Calculated properties

We ran GGA-PBEsol on NiSi2 (P4/mmm) and found that its lowest optical phonon at the zone centre (negative if imaginary) is 179.0 cm⁻¹. We ran PET-OMat-S (machine-learned potential) on Ga₂Al₃As₄Sb (R3m, no. 160) and found that its lowest optical phonon at the zone centre (negative if imaginary) is 40.95 cm⁻¹. When hcp yttrium ((0001) plane strained biaxially by +1.2%) is calculated with r²SCAN, the lowest optical phonon at the zone centre (negative if imaginary) is 88.70 cm⁻¹. When Ga₂Al₅ (C2/m, no. 12) is calculated with PET-OMAD-S (machine-learned potential), the lowest optical phonon at the zone centre (negative if imaginary) is 59.55 cm⁻¹. When alpha-molybdenum diboride is calculated with GGA-PBEsol (remark: doubtful: differences from other cells or methods may come from unequal k-meshes, smearings or other settings), the lowest optical phonon at the zone centre (negative if imaginary) is 294.7 cm⁻¹. We ran DFT-LDA on 1T-HfSe2 (P-3m1) and found that its lowest optical phonon at the zone centre (negative if imaginary) is 95.59 cm⁻¹. We ran PET-OMat-S (machine-learned potential) on TiTaO₄ (P4̄m2, no. 115) and found that its lowest optical phonon at the zone centre (negative if imaginary) is -63.17 cm⁻¹. When tungsten disulphide (WS₂) (P6₃/mmc, no. 194) ((0001) plane strained biaxially by +3.6%) is calculated with PBE+D3(BJ), the lowest optical phonon at the zone centre (negative if imaginary) is 26.95 cm⁻¹. When moncheite (platinum ditelluride) ((101̄0) plane strained biaxially by -2%) is calculated with PBE+D3(BJ), the lowest optical phonon at the zone centre (negative if imaginary) is 103.3 cm⁻¹. We ran MACE-MPA-0 (machine-learned potential) on MnFePtNi (P4mm) (remark: not the ground state) and found that its lowest optical phonon at the zone centre (negative if imaginary) is 129.9 cm⁻¹. When 1T-NiTe2 (P-3m1) (-2% uniaxial strain along [0001]) is calculated with DFT-LDA, the lowest optical phonon at the zone centre (negative if imaginary) is 87.70 cm⁻¹. When fluorite-type PtGa2 (Fm-3m) is calculated with PET-MAD-S 1.6 (machine-learned potential), the lowest optical phonon at the zone centre (negative if imaginary) is 157.8 cm⁻¹. When cuprite (dicopper oxide) (+3% uniaxial deformation along [111], cell otherwise fixed) is calculated with PBE+U, the lowest optical phonon at the zone centre (negative if imaginary) is 59.93 cm⁻¹. We ran GFN1-xTB (tight binding) on zinc-blende aluminum arsenide (F4̄3m, no. 216) (uniaxial strain ε = +1.5% along [111]) and found that its lowest optical phonon at the zone centre (negative if imaginary) is 329.3 cm⁻¹. We ran SevenNet-l3i5 (machine-learned potential) on BaSrNb₂O₆ (P4/mmm, no. 123) and found that its lowest optical phonon at the zone centre (negative if imaginary) is 58.73 cm⁻¹. When rubidium cadmium trifluoride (RbCdF₃) (Pm3̄m, no. 221) (constrained to the RbZnF₃ lattice) is calculated with PET-MAD-S 1.6 (machine-learned potential), the lowest optical phonon at the zone centre (negative if imaginary) is -65.64 cm⁻¹. We ran PET-OMAD-S (machine-learned potential) on InGaSb2 (P3m1) and found that its lowest optical phonon at the zone centre (negative if imaginary) is 33.92 cm⁻¹. When omega-phase titanium is calculated with GFN1-xTB (tight binding), the lowest optical phonon at the zone centre (negative if imaginary) is -35.09 cm⁻¹. When HgZn3S2Se2 (P3m1) is calculated with PET-OMAD-S (machine-learned potential), the lowest optical phonon at the zone centre (negative if imaginary) is 27.75 cm⁻¹. When Co₅AuSn₂ (Amm2, no. 38) is calculated with PET-OMat-S (machine-learned potential), the lowest optical phonon at the zone centre (negative if imaginary) is 50.96 cm⁻¹. When rutile germanium oxide (P4₂/mnm, no. 136) ((001) plane strained biaxially by +2.4%) is calculated with r²SCAN, the lowest optical phonon at the zone centre (negative if imaginary) is 175.3 cm⁻¹. When Ta₃Mo₃N₄ (P4mm, no. 99) (uniaxial strain ε = +0.5% along [110]) is calculated with GGA-PBE, the lowest optical phonon at the zone centre (negative if imaginary) is 72.68 cm⁻¹. We ran r²SCAN on PbHgSeTe (R3m) (remark: doubtful: this method may have relaxed the cell to another structure than the given one) and found that its lowest optical phonon at the zone centre (negative if imaginary) is 32.25 cm⁻¹. In experiments on HfO2 (phase not stated) at ambient pressure, the electronic permittivity is 4 (from refractive index squared) and the refractive index is 1.95 (infrared). When cotunnite hafnium dioxide (at 3 GPa) is calculated with GGA-PBE, the lowest optical phonon at the zone centre (negative if imaginary) is 80.57 cm⁻¹, the mean electronic relative permittivity is 5.653 and the long-wavelength refractive index (mean over directions) is 2.377.